{"compound": "La3Al2", "space_group": "P4/mbm", "system": "Ca on the La site (6-fold site), sublattice concentration 1/18", "method": "r2SCAN meta-GGA", "substitution energy E_sub [eV]": 0.4}
{"compound": "Hf2Rh2Au", "space_group": "P4/mbm", "system": "(100) facet, 11.0 Å thin film", "method": "r2SCAN+SOC", "work function Φ [eV]": 3.8}
{"compound": "NpPd2Ge2", "space_group": "I4/mmm", "system": "(100) facet, 4.1 Å thin film", "method": "PBEsol+SOC", "surface energy [J/m2]": 1.4}
{"compound": "PdAu4In2", "space_group": "Cmmm", "system": "Ag on the In site, sublattice concentration 1/8", "method": "DFT (PBEsol)", "DOS within ~0.4 eV of E_F [states/eV per atom]": 0.345}
{"compound": "laitakarite (Bi4Se2S)", "system": "neutral Se on the Bi site (6-fold site), 28 atoms/cell", "method": "vdW-DF2", "DOS within ~0.4 eV of E_F [states/eV per atom]": 0.203}
{"compound": "CoSeBr", "space_group": "C2/m", "system": "nanosheet, 1L", "method": "PBEsol+DMFT", "maximum dynamically screened moment of a d shell in the paramagnetic state [Bohr magnetons]": 0.000, "largest instantaneous d-electron local moment [Bohr magnetons]": 1.327}
{"compound": "V4GaGeC2", "space_group": "P-6m2", "method": "HSE12", "DOS within ~0.2 eV of E_F [states/eV per atom]": 0.259}
{"compound": "V5MnFe4", "space_group": "P4/mmm", "system": "(101) facet, 11.1 Å thin film", "method": "DFT (PBEsol)", "remark": "doubtful", "highest spin moment of any atom [Bohr magnetons]": 1.199}
{"compound": "Ga2SeS", "space_group": "P2/m", "system": "sheet, 1 layer", "method": "r2SCAN+D4", "CBM effective mass [m_0]": 0.22}
{"compound": "Sc2Pt4ZnSi3", "space_group": "P-4m2", "system": "neutral Si on the Pt site (site 2 of 3), 30 atoms/cell", "method": "r2SCAN meta-GGA", "mean radial displacement of the defect's first coordination shell (positive outward) [angstrom]": 0.028, "max. displacement of host atoms [angstrom]": 0.066}
{"compound": "NbMo4", "space_group": "I4/m", "system": "(100) facet, 3.5 Å thin film", "method": "HISS", "work function Φ [eV]": 4.3}
{"compound": "TaW5Mo4", "space_group": "P4/mmm", "system": "(110) facet, 8.9 Å thin film", "method": "r2SCAN meta-GGA", "DOS within ~0.2 eV of E_F [states/eV per atom]": 0.732}
{"compound": "Li3TaNb2Co3Al3", "space_group": "Imm2", "method": "evGW0@PBEsol", "calculated band-gap energy [eV]": 0.6}
{"compound": "TaMoS4", "space_group": "P1", "system": "neutral Ta vacancy, 36 atoms/cell", "method": "HSE06+D3(BJ)", "DOS within ~0.4 eV of E_F [states/eV per atom]": 0.347}
{"compound": "Cs2InCrCl6", "space_group": "Fm-3m", "method": "TPSS", "remark": "not the ground state", "highest spin moment of any atom [Bohr magnetons]": 2.894}
{"compound": "WMoCr", "space_group": "P3m1", "system": "(11-20) facet, 4.3 Å thin film", "method": "r2SCAN meta-GGA", "remark": "doubtful", "DOS within ~0.2 eV of E_F [states/eV per atom]": 1.163}
{"compound": "WNi8", "space_group": "I4/mmm", "method": "PET-OMat-S (machine-learned potential)", "enthalpy of formation [eV per atom]": -0.1}
{"compound": "ZrVO4F", "space_group": "C2/m", "system": "Hf substituting for V, 1 in 4", "method": "DFT (PBEsol)", "total spin magnetic moment of the cell [Bohr magnetons]": 1, "highest spin moment of any atom [Bohr magnetons]": 0.278}
{"compound": "Sc2ZrAl5", "space_group": "I4/mmm", "system": "(100) facet, 4.1 Å thin film", "method": "DFT (PBEsol)", "DOS within ~0.2 eV of E_F [states/eV per atom]": 0.957}
{"compound": "NiCuIn4", "space_group": "P4/mmm", "system": "(101) facet, 3.6 Å thin film", "method": "r2SCAN meta-GGA", "surface energy [J/m2]": 0.8}
{"compound": "Zr6GaBi2", "space_group": "P-62m", "method": "PET-OMAD-S (machine-learned potential)", "bulk modulus [GPa]": 100}
{"compound": "Ga2Al3BAs6", "space_group": "Cm", "system": "neutral interstitial Ga, 72 atoms/cell", "method": "r2SCAN+D3(BJ)", "calculated largest spacing between adjacent energy levels near the Fermi level [eV]": 0.513, "calculated gap between the highest occupied and lowest unoccupied levels [eV]": 0.513}
{"compound": "Ir2RhAl3", "space_group": "P4/mmm", "system": "neutral Al on the Ir site, 24-atom simulation cell, with respect to the elemental phases", "method": "MACE-MPA-0 (machine-learned potential)", "E_f [eV]": 2.4}
{"compound": "Mg2MnIr5B2", "space_group": "P4/mbm", "method": "MS-B86bl", "remark": "not the ground state", "DOS within ~0.4 eV of E_F [states/eV per atom]": 0.344, "spin polarization near E_F [%]": 32.74, "highest spin moment of any atom [Bohr magnetons]": 2.945}
{"compound": "SrCaCdP2", "space_group": "Cmc21", "method": "r2SCAN+rVV10", "remark": "doubtful: it includes the strain energy of another functional's geometry", "enthalpy of formation [eV per atom]": -1.1}
{"compound": "TiNbRu2", "space_group": "P4/mmm", "system": "(110) facet, 10.8 Å thin film", "method": "DFT (PBEsol)", "work function Φ [eV]": 4.5}
{"compound": "Ca2IrB", "space_group": "R3m", "system": "neutral B vacancy, 28-atom simulation cell, with respect to the elemental phases", "method": "mBEEF", "remark": "doubtful: it includes the strain energy of another functional's geometry", "E_f [eV]": 1.3}
{"compound": "ordered Mg0.5Cd0.5Se0.75Te0.25", "space_group": "Cm", "system": "neutral Se vacancy (next to 1 Cd and 3 Mg), 32-atom simulation cell, with respect to the elemental phases", "method": "MACE-MPA-0 (machine-learned potential)", "E_f [eV]": 3.6}
{"compound": "W3GeSi5", "space_group": "I4mm", "system": "(110) facet, 6.8 Å thin film", "method": "r2SCAN+SOC", "work function Φ [eV]": 4.3}
{"compound": "TiTaW2", "space_group": "F-43m", "system": "(110) facet, 6.7 Å thin film", "method": "DFT (PBEsol)", "DOS within ~0.2 eV of E_F [states/eV per atom]": 1.210}
{"compound": "Ti3Ru2Cu", "space_group": "P4/mmm", "system": "neutral Ti on the Ru site, 24 atoms/cell", "method": "r2SCAN+SOC", "DOS within ~0.4 eV of E_F [states/eV per atom]": 0.859}
{"compound": "PtPdZn4", "space_group": "C2/m", "method": "r2SCAN meta-GGA", "lattice parameter a [angstrom]": 8.622, "lattice parameter b [angstrom]": 3.677, "c-axis length [angstrom]": 5.605, "crystallographic density D_x [g/cc]": 11.12, "average distance from each atom to its closest neighbor [angstrom]": 2.673, "∠(a, c) of the conventional cell [degrees]": 108.8}